DFT results

Al₈Cu₂PtRu (No. 5) was studied in PBE, where its shortest Cu–neighbor distance in the first coordination shell equals 2.513 Å and its maximum first-shell bond length around copper equals 2.630 Å.

AgCu₂Sn (No. 6) was studied in r2SCAN, where its shortest Cu–neighbor distance in the first coordination shell equals 2.632 Å and its maximum first-shell bond length around copper equals 3.237 Å.

Cu2CdSnO4 (C2/m) was studied in PBEsol (remark: doubtful), where its shortest Cu–neighbor distance in the first coordination shell equals 1.840 Å and its maximum first-shell bond length around copper equals 1.851 Å.

Cu2In2Se3S (C2) was studied in PBE, where its shortest Cu–neighbor distance in the first coordination shell equals 2.289 Å and its maximum first-shell bond length around copper equals 2.460 Å.